Calculations on ScSeTe3Y (#2) (temperature: 600, bands: hse06, carriers: electrons, doping: 19) with r2SCAN's bands fitted to HSE06's (with spin-orbit coupling) yield a SOC-included HSE06 gap of the input bands of 0.72 eV.